First-principles data

We ran B2GP-PLYP-D3(BJ)//ωB97X-D3(BJ) on gaseous FeCl2(CO)3 (name: tricarbonyldichloroiron) (remark: not checked against measurements; a ground state's spin is unsure; spin-contaminated) and found that its adiabatic electron affinity is 2.76 eV. We ran CCSD(T)//ωB97X-D3(BJ) on gaseous AsBr2 (name: arsenic dibromide) (remark: not checked against measurements; a ground state's spin is unsure) and found that its adiabatic electron affinity is 1.95 eV and its anion vertical detachment energy is 2.02 eV. When gaseous TeMe(vinyl) (name: methyl(vinyl)tellurium) is calculated with ωB97M-V//ωB97X-D3(BJ) (remark: not checked against measurements; the ion is at best metastable), the adiabatic electron affinity (the anion is in loosely held pieces) is -0.20 eV and the anion vertical detachment energy (the anion is in loosely held pieces) is 1.99 eV. When gaseous H5B3N3 (SMILES [B]1NBNBN1) is calculated with ωB97M-V//ωB97X-D3(BJ) (remark: not checked against measurements), the adiabatic electron affinity is 0.31 eV. When gaseous Ir(thd) (name: (2,2,6,6-tetramethyl-3,5-heptanedionato)iridium) is calculated with ωB97M-V//ωB97X-D3(BJ) (remark: not checked against measurements; a ground state's spin is unsure), the adiabatic electron affinity is 0.62 eV. When gaseous TiCl(OMe)2 (name: chlorodimethoxotitanium) is calculated with r2SCAN-D4//ωB97X-D3(BJ) (remark: not checked against measurements; a ground state's spin is unsure), the adiabatic electron affinity is 0.45 eV and the anion vertical detachment energy is 0.90 eV. When gaseous CF3CH2OH (name: 2,2,2-trifluoroethanol) is calculated with PBE0-D3(BJ)//ωB97X-D3(BJ) (remark: not checked against measurements; the ion is at best metastable), the adiabatic electron affinity (the anion is in loosely held pieces) is -0.16 eV and the anion vertical detachment energy (the anion is in loosely held pieces) is 4.31 eV. When gaseous AlMe2(NMe2) (name: (dimethylamido)dimethylaluminium) is calculated with B2GP-PLYP-D3(BJ)//ωB97X-D3(BJ) (remark: not checked against measurements; the ion is at best metastable), the adiabatic electron affinity is -0.27 eV and the anion vertical detachment energy is 0.40 eV. When gaseous c-C2H4O (name: ethylene oxide) is calculated with r2SCAN-D4//ωB97X-D3(BJ) (remark: not checked against measurements; the ion is at best metastable), the adiabatic electron affinity (the anion is rearranged) is -0.47 eV and the anion vertical detachment energy (the anion is rearranged) is 1.61 eV. We ran ωB97M-V//ωB97X-D3(BJ) on gaseous Ta(GeH3)Cl3 (name: trichloro(germyl)tantalum) (remark: not checked against measurements) and found that its adiabatic electron affinity is 2.13 eV. We ran CCSD(T)//ωB97X-D3(BJ) on gaseous CuI (name: copper monoiodide) (remark: not checked against measurements) and found that its adiabatic electron affinity is 1.40 eV. When gaseous Rh(PH3) (name: (phosphine)rhodium) is calculated with ωB97M-V//ωB97X-D3(BJ) (remark: not checked against measurements; a ground state's spin is unsure; more diffuse functions might bind the anion more), the adiabatic electron affinity is 0.14 eV and the anion vertical detachment energy is 0.12 eV. We ran ωB97M-V//ωB97X-D3(BJ) on gaseous NO (name: nitric oxide) and found that its adiabatic electron affinity is 0.11 eV. We ran r2SCAN-D4//ωB97X-D3(BJ) on gaseous AcOnBu (name: butyl acetate) (remark: not checked against measurements; the ion is at best metastable) and found that its adiabatic electron affinity (the anion is in loosely held pieces) is -0.01 eV. We ran r2SCAN-D4//ωB97X-D3(BJ) on gaseous MoF2 (name: molybdenum difluoride) (remark: not checked against measurements; a ground state's spin is unsure) and found that its adiabatic electron affinity is 1.34 eV and its anion vertical detachment energy is 2.00 eV. We ran r2SCAN-D4//ωB97X-D3(BJ) on gaseous SF3Cl (name: chlorotrifluorosulfur) (remark: this method's mean absolute error is over its lab check's limit) and found that its adiabatic electron affinity is 2.53 eV. We ran B2GP-PLYP-D3(BJ)//ωB97X-D3(BJ) on gaseous Mo(Me-amd)2 (name: bis(N,N'-dimethylacetamidinato)molybdenum) (remark: not checked against measurements; spin-contaminated; the ion is at best metastable) and found that its adiabatic electron affinity (the anion is rearranged) is -0.49 eV and its anion vertical detachment energy (the anion is rearranged) is 1.18 eV. When gaseous Si(GeH3)(OMe)3 (name: (germyl)trimethoxysilane) is calculated with r2SCAN-D4//ωB97X-D3(BJ) (remark: not checked against measurements; the ion is at best metastable), the adiabatic electron affinity is -0.36 eV and the anion vertical detachment energy is 1.00 eV. When gaseous Si(nPr)F2 (name: difluoro(propyl)silicon) is calculated with ωB97M-V//ωB97X-D3(BJ), the adiabatic electron affinity is 1.76 eV. When gaseous IrO(OH)2 (name: dihydroxooxoiridium) is calculated with CCSD(T)//ωB97X-D3(BJ) (remark: not checked against measurements; a ground state's spin is unsure), the adiabatic electron affinity is 1.92 eV and the anion vertical detachment energy is 2.97 eV. We ran PBE0-D3(BJ)//ωB97X-D3(BJ) on gaseous ZrFCl (name: chlorofluorozirconium) (remark: not checked against measurements; a ground state's spin is unsure) and found that its adiabatic electron affinity is 1.09 eV and its anion vertical detachment energy is 1.22 eV. When gaseous SnH3(NH2) (name: amidotrihydridotin) is calculated with CCSD(T)//ωB97X-D3(BJ) (remark: not checked against measurements; the ion is at best metastable), the adiabatic electron affinity is -0.33 eV and the anion vertical detachment energy is 0.86 eV. We ran ωB97M-V//ωB97X-D3(BJ) on gaseous Ni(NH2) (name: amidonickel) (remark: not checked against measurements; a ground state's spin is unsure) and found that its adiabatic electron affinity is 0.69 eV and its anion vertical detachment energy is 0.75 eV. We ran B2GP-PLYP-D3(BJ)//ωB97X-D3(BJ) on gaseous ZnMe(NC4H8) (name: methyl(pyrrolidino)zinc) (remark: not checked against measurements; the ion is at best metastable) and found that its adiabatic electron affinity is -0.31 eV and its anion vertical detachment energy is 0.59 eV. We ran ωB97M-V//ωB97X-D3(BJ) on gaseous CH2CCN (remark: not checked against measurements) and found that its adiabatic electron affinity is 1.99 eV. We ran ωB97M-V//ωB97X-D3(BJ) on gaseous SnF3(CO) (name: carbonyltrifluorotin) (remark: not checked against measurements) and found that its adiabatic electron affinity (the anion is in loosely held pieces) is 4.15 eV. We ran PBE0-D3(BJ)//ωB97X-D3(BJ) on gaseous IrH(PF3) (name: hydrido(trifluorophosphine)iridium) (remark: not checked against measurements; includes a large, rough spin-orbit shift) and found that its adiabatic electron affinity is 2.20 eV. When gaseous MoSF (name: fluorosulfidomolybdenum) is calculated with B2GP-PLYP-D3(BJ)//ωB97X-D3(BJ) (remark: not checked against measurements; a ground state's spin is unsure), the adiabatic electron affinity is 1.61 eV. When gaseous ZnEtF (name: ethylfluorozinc) is calculated with r2SCAN-D4//ωB97X-D3(BJ) (remark: not checked against measurements; the ion is at best metastable; a dipole-bound anion wouldn't show in this basis), the adiabatic electron affinity is 0.07 eV. When gaseous AlCl2(dmae) (name: dichloro(2-dimethylaminoethoxo)aluminium) is calculated with PBE0-D3(BJ)//ωB97X-D3(BJ) (remark: not checked against measurements; the ion is at best metastable; a dipole-bound anion wouldn't show in this basis), the adiabatic electron affinity is -0.31 eV. We ran B2GP-PLYP-D3(BJ)//ωB97X-D3(BJ) on gaseous HfCp(OMe)3 (name: (cyclopentadienyl)trimethoxohafnium) (remark: not checked against measurements; the ion is at best metastable) and found that its adiabatic electron affinity is -0.89 eV and its anion vertical detachment energy is 0.68 eV. When gaseous CMe (name: methylcarbon) is calculated with B2GP-PLYP-D3(BJ)//ωB97X-D3(BJ), the adiabatic electron affinity is 0.47 eV.